First-principles data

At the DFT (PBEsol) level, Pb₃Sn₃SSe₅ (P3m1) shows a mean atomic volume of 26.9 A^3/atom.

According to DFT (PBEsol), HfTaSi₃C₅ (Cm) has a mean atomic volume of 12.0 A^3/atom.